Simulation summary

Q: What does r2SCAN + spin-orbit coupling give for Cu<sub>2</sub>CdGeSe<sub>2</sub>S<sub>2</sub> in C2, no. 5 (remark: The undoped crystal's own electrons and holes change the coefficient by 10 μV/K or more up to 10¹⁸ per cm³ at 600 K and up to 10¹⁹ at 900 K, and the second set's often at heavier doping and lower temperature too. Those values, of which some even have their sign reversed, hang on the gap, and on giving electrons and holes the same relaxation time. r2SCAN usually makes a gap too narrow. HSE06 gives these bands a gap of 1.18 eV)?
A: The undoped conductivity-to-relaxation-time ratio in the third most conductive principal direction at 300 K is 0.00031 ×10¹⁸ per Ω m s, the undoped conductivity-to-relaxation-time ratio in the third most conductive principal direction at 600 K is 0.065 ×10¹⁸ per Ω m s and the undoped conductivity-to-relaxation-time ratio in the third most conductive principal direction at 900 K is 0.48 ×10¹⁸ per Ω m s.

Task: estimate the HSE06 + spin-orbit coupling result for In<sub>3</sub>GeO<sub>6</sub> in Cmc2<sub>1</sub>, no. 36.
Answer: intrinsic electrical conductivity in the c direction divided by the relaxation time at 300 K 280 ×10¹⁸ per Ω m s, intrinsic electrical conductivity in the c direction divided by the relaxation time at 600 K 280 ×10¹⁸ per Ω m s and intrinsic electrical conductivity in the c direction divided by the relaxation time at 900 K 280 ×10¹⁸ per Ω m s

Q: What does r2SCAN + spin-orbit coupling give for MgTa<sub>2</sub>N<sub>4</sub> in Cmcm, no. 63 (remark: The undoped crystal's own electrons and holes change the coefficient by 10 μV/K or more up to 10¹⁸ per cm³ at 900 K, and the second set's often at heavier doping and lower temperature too. Those values hang on the gap, and on giving electrons and holes the same relaxation time. r2SCAN usually makes a gap too narrow. HSE06 gives these bands a gap of 1.29 eV)?
A: The intrinsic σ/τ along the a axis at 600 K is 0.0034 ×10¹⁸ per Ω m s, the intrinsic σ/τ along the a axis at 900 K is 0.077 ×10¹⁸ per Ω m s, the b-axis electrical conductivity per relaxation time σ/τ of the undoped material at 600 K is 0.0016 ×10¹⁸ per Ω m s, the b-axis electrical conductivity per relaxation time σ/τ of the undoped material at 900 K is 0.039 ×10¹⁸ per Ω m s, the intrinsic electrical conductivity in the c direction divided by the relaxation time at 600 K is 0.0014 ×10¹⁸ per Ω m s and the intrinsic electrical conductivity in the c direction divided by the relaxation time at 900 K is 0.029 ×10¹⁸ per Ω m s.

Q: What does HSE06 + spin-orbit coupling give for zinc indium telluride in I-4, no. 82?
A: The undoped conductivity σ divided by scattering time τ at 900 K is 0.00054 ×10¹⁸ per Ω m s.